First-principles data

orthorhombic YRhO3 (space group Cmcm, no. 63) was studied in r²SCAN, where its atomic volume equals 11 Å³ per atom.